[DFT (r2SCAN)] (11-20) trigonal CsCdBiBr₆ surface (P312), 3.6 Å slab: electron affinity = 3.76 eV